According to HSE06@PBE, monoclinic GeO$_2$ (space group C2/c) has a computed smallest valence-to-conduction band gap at the same k-point of 5.544 eV. Experiment gives GeO2 (rutile, P42/mnm) a band gap of 4.68 eV.

At the HSE06@PBE level, rhombohedral YIn$_2$GaO$_6$ (space group R3) (fixed BiIn$_2$GaO$_6$ cell) shows a computed smallest valence-to-conduction band gap at the same k-point of 3.370 eV.